Simulation summary

formula & case & theory & remark & result \\
\hline
interstitial O in amorphous In-Zn-O with an In/Zn atomic ratio of 5/1 & Fermi level at the CBM, chemical potential set by ½O2, site forming a peroxide-type O–O dimer in the 0 charge state, with In neighbors at 2.16 and 2.24 Å from one atom and 2.16 and 2.28 Å from the other & HISS & a learned potential made the glass; not checked against measurements, and a related check on crystals missed; a single hole may be bound too weakly; one site in one model; includes a lasting rearrangement of the glass & E_f (q = -1) 0.28 eV \\
one F atom replacing one O atom in amorphous In-Ga-Zn oxide (In:Ga:Zn atomic ratio 4:1:1) & O site initially coordinated by four In (2.12, 2.15, 2.17, 2.20 Å), Fermi level at the CBM, chemical potentials from ½F2 and ½O2 & DFT-HSE06 & a learned potential made the glass; not checked against measurements; one site in one model & E_f (q = +1) -0.98 eV \\